| Compound | Symmetry | Case | Functional | Remark | Result |
|---|---|---|---|---|---|
| monoclinic IGZO | No. 10 | V_In–Li_Zn complex, cation-ordered structure, In site coordinated by 6 O, average distance 2.19 Å, total magnetic moment 2 μB for q = 0 and 1 μB for q = -1 | HSE | the same atoms are lower as another defect; from an extrapolated curve; such barriers missed their lab check, and real ones can be far lower | nonradiative electron capture barrier in the Marcus approximation, charge state 0 before capture 0.17 eV; classical barrier to hole trapping by the defect in charge state -1, from configuration-coordinate curves 0.00 eV; Marcus barrier for hole capture in charge state -1 0.00 eV |
| α-cristobalite SiO2(101) with a surface Si–CH3 density of 4.9 nm⁻² | - | Cl atom (bonded to Si of the surface) of reacted Cl2 (split into CH3Cl (with CH3 from the slab, with no bond to the surface) and Cl (on Si)), at a coverage of 0.61/nm² | HSE06 ΔSCF on r2SCAN+rVV10 geometries | its lab check passed, but had no case like this; other products may be lower | Cl 2p3/2 binding energy (referenced to the vacuum level of the adsorbate-free surface, calibrated to one measured line) 204.90 eV |